First-principles data

[DFT (PBE)] ScTaO2Te2 [P3m1]: near-Fermi-level density of states (DOS, window half-width ≈ 0.2 eV) = 0.663 states/eV per atom
[DFT (PBE)] Ag3Cu3Sn2 [Pm]: near-Fermi-level density of states (DOS, window half-width ≈ 0.2 eV) = 0.292 states/eV per atom